DFT results

InZnLa₂ [P4/mmm, tetragonal] / DFT-HSE06 (remark: doubtful: it includes the strain energy of another functional's geometry) / E_form: -0.5 eV/atom
A15 Nb3Ge [Pm-3n], Zn substituting for Nb, 1 in 24 / DFT (LDA) (remark: doubtful: it includes the strain energy of another functional's geometry) / substitutional energy: 0.4 eV